DFT results

Crystal; Space group; Case; Theory; Remark; Result
CaGaP; #129; -; r2SCAN; -; formation energy from the elements -0.83 eV per atom
Ca₂SiB₂O₇; #113; -; r2SCAN; -; bulk modulus K 155 GPa
La₂Hf₃O₉(010) surface; #12; -; r²SCAN+rVV10; "a learned potential puts a cut that couldn't be used 0.31 J/m² lower; the crystal distorts in a learned potential"; "electron affinity χ from a semilocal functional 1.90 eV; semi-local DFT ionization potential (IP) 6.03 eV"
rhombohedral LaAlO₃; #167; Mg in an interstitial position (Mgᵢ); the study of a defect (r²SCAN, against HSE06's band edges, with one trapped carrier's self-interaction removed); -; "defect formation enthalpy at mid-gap E_F under the growth conditions most favourable to the defect 3.99 eV; midgap interstitial formation energy E_form relative to the elemental phase 3.68 eV"
MgHgSn2P4; I-4; -; r2SCAN; -; average volume per atom 25.2 Å3/atom
BiRuO₄; #2; -; r2SCAN; -; total magnetic moment per atom 0.00 μB per atom
Nb₂Mo₃Ga₃(101̄2) surface; #193; -; r2SCAN; -; surface energy per unit area 1.50 J/m^2
double perovskite Cs₂BiCuCl₆; -; -; r²SCAN+rVV10; -; average volume per atom 28.2 Å3/atom
Cu₇Ag(110) surface; #225; -; r2SCAN; -; surface energy per unit area 1.58 J/m^2
ordered In₀.₂₅Al₀.₇₅Te; #186; -; r²SCAN+rVV10; -; total magnetic moment per atom 0.00 μB per atom
MnRhAl₂; #123; -; r²SCAN+rVV10; -; total magnetic moment per atom 0.64 μB per atom
Sr₃Au₄Si₄; #71; -; r2SCAN; -; total magnetic moment per atom 0.00 μB per atom